Calculated properties

When CuAl₃ in Pm3̄m (on the lattice of TiAl3) is calculated with DFT (PBEsol), the density of states within about 0.2 eV of the Fermi level is 0.364 states/eV per atom, the mean Fermi velocity is 12.14 10⁵ m/s, the Drude plasma energy (mean over directions) is 10.46 eV and the resistivity times mean free path, ρλ (mean over directions) is 6.170 10⁻¹⁶ Ω m².
We ran DFT (PBEsol) on MnPb2 in I4/mcm (+3% shear strain between [110] and [001]) and found that its density of states within about 0.2 eV of the Fermi level is 0.678 states/eV per atom, its largest spin moment on one atom is 3.515 μB, its energy relative to the unstrained cell is 1.469 meV/atom and its shear stress is 0.686 GPa.
We ran HISS on YCu₂Si₂ in I4/mmm and found that its density of states within about 0.2 eV of the Fermi level is 0.168 states/eV per atom.
When VCu₃ in Pm3̄m (on the lattice of VIr3) is calculated with TM, the density of states within about 0.2 eV of the Fermi level is 0.649 states/eV per atom, the mean Fermi velocity is 3.523 10⁵ m/s, the spin polarisation near the Fermi level is -3.86 % and the largest spin moment on one atom is 2.225 μB.
We ran hybrid DFT (HSE06) on BaLaGa₂O₆ in Fm3̄m and found that its density of states within about 0.2 eV of the Fermi level is 0.816 states/eV per atom.
We ran MVS on Ga₄N₃As in P3m1 (-3% uniaxial strain along [1-100]) and found that its density of states within about 0.2 eV of the Fermi level is 0.081 states/eV per atom.
We ran rSCAN on TiHfW₂N₄ in Pmm2 and found that its density of states within about 0.2 eV of the Fermi level is 0.245 states/eV per atom, its spin polarisation near the Fermi level is -25.99 % and its largest spin moment on one atom is 0.211 μB.
We ran hybrid DFT (HSE06) on Zn2NiSi in P63/mmc and found that its density of states within about 0.2 eV of the Fermi level is 0.220 states/eV per atom.
We ran DFT (LDA) on NiPSe in P3m1 and found that its density of states within about 0.2 eV of the Fermi level is 0.413 states/eV per atom and its mean Fermi velocity is 6.833 10⁵ m/s.
We ran DFT (LDA) on Ta₂RuCu in Cmmm and found that its density of states within about 0.2 eV of the Fermi level is 0.723 states/eV per atom and its mean Fermi velocity is 4.951 10⁵ m/s.
When Zr₃Ti₃CuSe₂ in P6̄2m is calculated with vdW-DF2, the density of states within about 0.2 eV of the Fermi level is 0.629 states/eV per atom.
When ZrMoSe₃Te in P3m1 (+3% shear strain between [1-100] and [0001]) is calculated with hybrid DFT (HSE06), the density of states within about 0.2 eV of the Fermi level is 0.233 states/eV per atom.
When In₃NAsSb in P3m1 (+1% uniaxial strain along [1-100], other dimensions held) is calculated with DFT (PBEsol), the density of states within about 0.2 eV of the Fermi level is 0.186 states/eV per atom, the resistivity times mean free path, ρλ (mean over directions) is 66.51 10⁻¹⁶ Ω m², the energy relative to the unstrained cell is 0.531 meV/atom and the uniaxial stress, positive in tension is 0.714 GPa.
When ZrAlZn in I4mm is calculated with r2SCAN+SOC, the density of states within about 0.2 eV of the Fermi level is 0.527 states/eV per atom and the mean Fermi velocity is 5.051 10⁵ m/s.
We ran DFT (r2SCAN) on HfRe in Pm3̄m (on the lattice of TiRe) and found that its density of states within about 0.2 eV of the Fermi level is 0.515 states/eV per atom, its mean Fermi velocity is 9.338 10⁵ m/s, its Drude plasma energy (mean over directions) is 9.095 eV and its resistivity times mean free path, ρλ (mean over directions) is 5.892 10⁻¹⁶ Ω m².
When V₂RhSi₂ in P4/mbm (on the lattice of Ti2RhSi2) is calculated with OFR2, the density of states within about 0.2 eV of the Fermi level is 0.629 states/eV per atom, the spin polarisation near the Fermi level is 46.76 % and the largest spin moment on one atom is 1.228 μB.
When Ca₂IrPtN₂ in Pmmm is calculated with DFT (PBEsol), the density of states within about 0.2 eV of the Fermi level is 0.298 states/eV per atom, the shear modulus (Hill average) is 58.67 GPa, the Young's modulus (Hill average) is 151.9 GPa, the Drude plasma energy (mean over directions) is 5.393 eV, the resistivity times mean free path, ρλ (mean over directions) is 13.76 10⁻¹⁶ Ω m² and the Poisson's ratio (Hill average) is 0.294.
We ran hybrid DFT (HSE06) on Ta₄CuAu₂ in Cmmm and found that its density of states within about 0.2 eV of the Fermi level is 0.520 states/eV per atom, its shear modulus (Hill average) is 102.4 GPa, its Young's modulus (Hill average) is 264.1 GPa, its Poisson's ratio (Hill average) is 0.289, its longitudinal speed of sound in a polycrystal is 4.555 km/s and its transverse speed of sound in a polycrystal is 2.480 km/s.
We ran DFT (PBEsol) on TaRu₂RhAl₂ in P4mm and found that its density of states within about 0.2 eV of the Fermi level is 0.481 states/eV per atom, its shear modulus (Hill average) is 85.59 GPa, its Young's modulus (Hill average) is 227.2 GPa, its elastic constant C11 is 269.2 GPa, its elastic constant C12 is 172.5 GPa and its elastic constant C13 is 189.2 GPa.
We ran DFT (PBEsol) on SrAgGa in Imm2 and found that its density of states within about 0.2 eV of the Fermi level is 0.483 states/eV per atom, its shear modulus (Hill average) is 24.29 GPa, its Young's modulus (Hill average) is 62.90 GPa, its Drude plasma energy (mean over directions) is 3.479 eV, its resistivity times mean free path, ρλ (mean over directions) is 22.04 10⁻¹⁶ Ω m² and its Poisson's ratio (Hill average) is 0.295.
When Hf2Pb in Cmcm (on the lattice of Ti2Pb) is calculated with SG4, the density of states within about 0.2 eV of the Fermi level is 0.644 states/eV per atom.
When NiCuAl₂ in P4/mmm is calculated with DFT (r2SCAN), the density of states within about 0.2 eV of the Fermi level is 0.233 states/eV per atom and the mean Fermi velocity is 9.279 10⁵ m/s.
We ran optB88-vdW on Pd₅AgTe in P4/mmm and found that its density of states within about 0.2 eV of the Fermi level is 0.592 states/eV per atom.
We ran DFT (LDA) on MnCo₂Al₄ in R3̄m (remark: not the ground state) and found that its density of states within about 0.2 eV of the Fermi level is 0.453 states/eV per atom, its spin polarisation near the Fermi level is -15.50 % and its largest spin moment on one atom is 2.566 μB.